First-principles data

* silver orthovanadate (space group Imm2): PBEsol mean density of states in a window of roughly ±0.2 eV centred on EF 0.291 states/eV per atom